First-principles data

* 4Hb-TaSe2 (P63/mmc), Cu substituting for Ta (site 2 of 2), 1 in 12: optB88-vdW density of states within about 0.4 eV of the Fermi level 0.582 states/eV per atom
* Ag1 Mg4 Y1 (Pmma, orthorhombic): r2SCAN+SOC density of states within about 0.4 eV of the Fermi level 0.464 states/eV per atom